First-principles data

spin-polarised G0W0 from r²SCAN gives FePdF5 (P-1, #2) (start: r²SCAN) an E(lowest empty d) − E_CBM (G0W0, r2SCAN starting point) of 0.00 eV.

spin-polarised G0W0 from r²SCAN gives rhombohedral double perovskite lanthanum nickel manganite (start: r²SCAN) an E(lowest empty d) − E_CBM (G0W0, r2SCAN starting point) of 0.00 eV.

spin-polarised G0W0 from r²SCAN gives CdMn3O4 (Pm-3m, #221) (start: r²SCAN) an E(lowest empty d) − E_CBM (G0W0, r2SCAN starting point) of 2.93 eV.

spin-polarised G0W0 from r²SCAN predicts that FePO4 (I-4) (start: r²SCAN) has an E(lowest empty d) − E_CBM (G0W0, r2SCAN starting point) of 0.00 eV.

spin-polarised G0W0 from r²SCAN predicts that MnB2O4 (C2/c, #15) (start: r²SCAN) has an E(lowest empty d) − E_CBM (G0W0, r2SCAN starting point) of 0.00 eV.

spin-polarised G0W0 from r²SCAN predicts that ZnMn(CO3)2 (R-3, #148) (start: r²SCAN) has an E(lowest empty d) − E_CBM (G0W0, r2SCAN starting point) of 0.60 eV.

spin-polarised G0W0 from r²SCAN predicts that FeVF6 (R-3) (start: r²SCAN) has an E(lowest empty d) − E_CBM (G0W0, r2SCAN starting point) of 0.00 eV.

spin-polarised G0W0 from r²SCAN gives LiSrLa3MnO8 (Amm2, #38) an E(lowest empty d) − E_CBM (G0W0, r2SCAN starting point) of 0.00 eV.

spin-polarised G0W0 from r²SCAN gives lepidocrocite (iron oxyhydroxide) (Cmc21, #36) an E(lowest empty d) − E_CBM (G0W0, r2SCAN starting point) of 0.00 eV.

spin-polarised G0W0 from r²SCAN gives AgMnO2 (C2/m, #12) (start: r²SCAN) an E(lowest empty d) − E_CBM (G0W0, r2SCAN starting point) of 0.00 eV.

spin-polarised G0W0 from r²SCAN gives MnSi(BO3)2 (R-3) (start: r²SCAN) an E(lowest empty d) − E_CBM (G0W0, r2SCAN starting point) of 0.19 eV.

spin-polarised G0W0 from r²SCAN predicts that BeFe2(SO4)F4 (Amm2, #38) (start: r²SCAN) has an E(lowest empty d) − E_CBM (G0W0, r2SCAN starting point) of 0.00 eV.

spin-polarised G0W0 from r²SCAN gives MgVO2 (I41/amd, #141) (start: r²SCAN) an E(lowest empty d) − E_CBM (G0W0, r2SCAN starting point) of 0.71 eV.

spin-polarised G0W0 from r²SCAN predicts that MnVO3 (P-1, #2) (start: r²SCAN) has an E(lowest empty d) − E_CBM (G0W0, r2SCAN starting point) of 0.00 eV.

spin-polarised G0W0 from r²SCAN gives Rb2KFeF6 (Fm-3m) an E(lowest empty d) − E_CBM (G0W0, r2SCAN starting point) of 0.00 eV.

spin-polarised G0W0 from r²SCAN gives CdNi2O3 (P-3m1, #164) (start: r²SCAN) an E(lowest empty d) − E_CBM (G0W0, r2SCAN starting point) of 1.33 eV.

spin-polarised G0W0 from r²SCAN gives LiMn2O4 (lithium manganese oxide) (Imma, #74) (start: r²SCAN) an E(lowest empty d) − E_CBM (G0W0, r2SCAN starting point) of 0.00 eV.